At the r²SCAN with HSE06 band edges level, a Li dopant on a Mg site in β-magnesium sulfate (remark: further charges may be stable) shows an E$_{ZPL}$ (electron capture, initial charge 0) of 5.99 eV, a lattice reorganization energy λ (e⁻ capture, initial q = 0) of 1.65 eV, an average vibrational quantum for electron capture by a centre of charge 0 of 95 meV, a lower-bound Huang-Rhys factor for capture of an electron by the defect with charge 0 of 17.5, a classical barrier height E$_{b}$ for radiationless electron capture at defect charge 0 of 2.84 eV and an E$_{em}$ (radiative e⁻ capture, initial charge 0) of 4.34 eV.
At the r²SCAN with HSE06 band edges level, a Mg-on-Sr antisite in SrMgP$_{3}$O$_{2}$N$_{5}$ (P2$_{1}$/c) shows a free-to-bound emission linewidth at 300 K (hole capture in charge state -1) of 0.66 eV.
At the r²SCAN+rVV10 with HSE06 band edges level, a missing Si atom in stannite Cu$_{2}$ZnSiTe$_{4}$ (I$\bar{4}$2m) (Δμ at the growth limit of lowest defect ΔH$_{f}$) shows an energy of formation for net charge +2 with the electron chemical potential at the VBM of 2.38 eV, an energy of formation for net charge -1 with the electron chemical potential at the VBM of 3.19 eV, an energy of formation for net charge -2 with the electron chemical potential at the VBM of 3.58 eV and an energy of formation for net charge -4 with the electron chemical potential at the VBM of 5.22 eV.
According to DFT-HSE06, sodium disilicate(10$\bar{2}$) surface (P2$_{1}$/c) (outermost layer Na, subsurface 2 O, from the bulk band edges) has an ionization potential (IP) of 7.55 eV.
According to DFT-r2SCAN, Ho$_{2}$AlSi$_{2}$(001) surface (Immm) (outermost layer Ho, subsurface AlSi$_{2}$) has a work function of 2.51 eV.
At the DFT-r2SCAN level, platinum silicide(110) surface (P4/nmm) (outermost layer PtSi, subsurface PtSi) shows a direction-averaged surface stress (tensile positive) of 4.0 N/m.
At the r²SCAN+rVV10 with HSE06 band edges level, a C dopant on a N site in zinc azide (P2$_{1}$/c) (Wyckoff 4e, x = 0.41, y = 0.57, z = 0.82) shows an E$_{ZPL}$ (electron capture, initial charge 0) of 3.39 eV, a lattice reorganization energy λ (e⁻ capture, initial q = 0) of 0.73 eV, an average vibrational quantum for electron capture by a centre of charge 0 of 63 meV, a lower-bound Huang-Rhys factor for capture of an electron by the defect with charge 0 of 11.6, a classical barrier height E$_{b}$ for radiationless electron capture at defect charge 0 of 2.44 eV and an E$_{em}$ (radiative e⁻ capture, initial charge 0) of 2.66 eV.
At the DFT-r2SCAN level, Sc$_{4}$TeS$_{2}$(130) surface (Cmcm) (outermost layer Te, subsurface Sc) shows a surface energy of 0.70 J/m².